Simulation summary

With rev-vdW-DF2//r2SCAN+rVV10, we obtain for HfCl4/β-Si3N4(0001) with 6.0 Cl nm⁻² and 6.0 NH nm⁻² (associative (non-dissociative) adsorption at 0.67 nm⁻²) (remark: not checked against measurements) a binding energy to the surface (negative if bound) of -0.29 eV.